{"formula": "HfZr12Al3", "sg": "P4/mmm", "case": "neutral Zr vacancy (site 1 of 5), 32-atom cell", "xc": "WC", "density of states within about 0.4 eV of the Fermi level [states/eV per atom]": 1.092}
{"formula": "MgPd2Ag", "sg": "No. 123", "xc": "DFT-r2SCAN", "density of states within about 0.4 eV of the Fermi level [states/eV per atom]": 0.301}
{"formula": "PtPd2Ag6", "sg": "No. 12", "case": "Ag-site Au (AuAg) (next to 8 Ag, 1 Pd and 3 Pt), 16.7% Au", "xc": "r2SCAN+SOC", "density of states within about 0.4 eV of the Fermi level [states/eV per atom]": 0.314}
{"formula": "Mn2IrRh2PtAl2", "sg": "No. 115", "xc": "DFT-HSE06", "density of states within about 0.4 eV of the Fermi level [states/eV per atom]": 0.132, "spin polarisation near the Fermi level [%]": 19.83, "largest spin moment on one atom [μB]": 4.151}
{"formula": "MoCoGe4", "sg": "No. 26", "xc": "DFT (LDA)", "density of states within about 0.4 eV of the Fermi level [states/eV per atom]": 0.435}
{"formula": "Fe2Co5Ni4Pd", "sg": "No. 12", "xc": "DFT-HSE06", "remark": "doubtful: the cells may be in different spin or electronic states, so their differences needn't come from the stated change", "density of states within about 0.4 eV of the Fermi level [states/eV per atom]": 0.277, "spin polarisation near the Fermi level [%]": -24.18}
{"formula": "LaN2", "sg": "No. 139", "case": "neutral native La interstitial (La_i), 24-atom cell", "xc": "DFT-r2SCAN", "density of states within about 0.4 eV of the Fermi level [states/eV per atom]": 0.452}
{"formula": "TaMnGa2", "sg": "No. 123", "xc": "r2SCAN+rVV10", "density of states within about 0.4 eV of the Fermi level [states/eV per atom]": 0.437, "spin polarisation near the Fermi level [%]": -13.88, "largest spin moment on one atom [μB]": 3.581}
{"formula": "ZrPtPdIn", "sg": "No. 216", "xc": "HISS", "density of states within about 0.4 eV of the Fermi level [states/eV per atom]": 0.430}
{"formula": "Lu2NiGa", "sg": "P4/mmm", "xc": "vdW-DF", "density of states within about 0.4 eV of the Fermi level [states/eV per atom]": 0.546}
{"formula": "Hf6InGaN", "sg": "No. 216", "xc": "rMS-RPBEl", "density of states within about 0.4 eV of the Fermi level [states/eV per atom]": 0.756, "energy of mixing from Hf6In2N and Hf6Ga2N in the Fm-3m structure [meV/atom]": 7.513}
{"formula": "Zr2AuZn", "sg": "No. 123", "case": "neutral antisite Zn on the Au sublattice (ZnAu), 32-atom cell", "xc": "r2SCAN+SOC", "density of states within about 0.4 eV of the Fermi level [states/eV per atom]": 0.902}
{"formula": "TiCo4Cu", "sg": "No. 216", "case": "neutral Cu vacancy (VCu), 24-atom cell", "xc": "OFR2", "remark": "doubtful", "density of states within about 0.4 eV of the Fermi level [states/eV per atom]": 1.074, "spin polarisation near the Fermi level [%]": -57.40, "net spin moment of the cell [μB]": 19.39, "largest spin moment on one atom [μB]": 1.472}
{"formula": "Ca2AuCu3Ge4", "sg": "No. 115", "case": "neutral Ca vacancy (VCa), 30-atom cell", "xc": "DFT-r2SCAN", "density of states within about 0.4 eV of the Fermi level [states/eV per atom]": 0.406}
{"formula": "Mo6CoAg", "sg": "No. 200", "case": "Ag-site In (InAg), 1 in 4", "xc": "DFT-PBEsol", "density of states within about 0.4 eV of the Fermi level [states/eV per atom]": 1.025, "spin polarisation near the Fermi level [%]": -10.96, "largest spin moment on one atom [μB]": 0.772}
{"formula": "YMo2Si2C", "sg": "No. 123", "xc": "DFT-PBEsol", "density of states within about 0.4 eV of the Fermi level [states/eV per atom]": 0.538}